Computed values

Compound; Space group; Theory; Remark; Mixing energy relative to Pd2Ni2GeTi and Pt2Ni2GeTi in the P4mm structure [meV atom⁻¹]
tetragonal Pd3PtNi4Ge2Ti2; I4mm; MACE-MPA-0 (machine-learned potential); doubtful: the cell and its end members may not have kept one structure; -20.30